Simulation summary

r2SCAN run on CeHf7O16 (P-1, no. 2), (100) facet, O-terminated, with O and 2 O beneath, from the bulk band edges finished: conduction band minimum below the vacuum level = 3.6 eV
HSE06 run on Na6CoS4 (P63mc, no. 186), (10-10) facet, Na-terminated, with 2 Na beneath, from the bulk band edges finished: conduction band minimum below the vacuum level = 0.8 eV
HSE06 run on SrCd2Sb2 (P-3m1, no. 164), (0001) facet, Cd-terminated, with Sb beneath, from the bulk band edges finished: conduction band minimum below the vacuum level = 3.6 eV
r2SCAN run on SrB4O7 (Pmn21), (100) surface, ending in half a plane of SrO over B, from the bulk band edges finished: conduction band minimum below the vacuum level = -2.7 eV
HSE06 run on rutile SnO2, (110) facet, O-terminated, with Sn2O2 beneath, from the bulk band edges finished: conduction band minimum below the vacuum level = 6.4 eV [measured: SnO2 (P42/mnm): electron affinity = 4.8 eV]
HSE06 run on Rb4Zr6CCl18 (C2/m, no. 12), (001) facet, Rb2Cl6-terminated, with 3 Zr beneath, from the bulk band edges finished: conduction band minimum below the vacuum level = 3.3 eV
r2SCAN run on Mg3ReH7 (P63/mmc), (11-20) surface, ending in half a plane of H over Mg3ReH3, from the bulk band edges finished: conduction band minimum below the vacuum level = 2.1 eV
HSE06 run on LiReO4 (P-1, no. 2), (01-1) facet, O-terminated, with 2 O beneath, from the bulk band edges finished: conduction band minimum below the vacuum level = 3.3 eV
HSE06 run on Ag2MgGeS4 (I-4, no. 82), (112) facet, S-terminated, with 2 S beneath, from the bulk band edges finished: conduction band minimum below the vacuum level = 4.6 eV
HSE06 run on SiH (P-3m1), (0001) surface, ending in H over Si, from the bulk band edges finished: conduction band minimum below the vacuum level = 2.8 eV
r2SCAN run on RhAsS (Pca21), (001) surface, ending in As over Rh, from the bulk band edges finished: conduction band minimum below the vacuum level = 4.5 eV
r2SCAN run on Ca3In2P4 (Pnnm, no. 58), (100) facet, terminated by half a plane of Ca, with In beneath, from the bulk band edges finished: conduction band minimum below the vacuum level = 2.5 eV
r2SCAN run on Ag2Mg2SeO6 (C2/m, no. 12), (001) facet, terminated by half a plane of Ag, with 3 O beneath, from the bulk band edges finished: conduction band minimum below the vacuum level = 2.1 eV
r2SCAN+rVV10 run on InSbS3 (Pnma, no. 62), (101) facet, Sb-terminated, with S and S beneath, from the bulk band edges finished: conduction band minimum below the vacuum level = 3.4 eV
r2SCAN+U run on Co(VO)2(PO4)2 (P21/c), (010) surface, ending in P over CoO4, from the bulk band edges finished: conduction band minimum below the vacuum level = 4.6 eV
r2SCAN run on Sm3InS6 (Pnnm), (010) surface, ending in Sm over S and S, from the bulk band edges (remark: 4f levels left out) finished: conduction band minimum below the vacuum level = 3.8 eV